Calculated properties

Crystal & Space group & Case & Method & Harmonic mean of the directional hole effective masses [m₀] \\
\hline
WMo$_{2}$S$_{4}$Se$_{2}$ & Cm & uniaxially strained by -1.5% along [010] & GFN1-xTB (tight binding) & 1.326 \\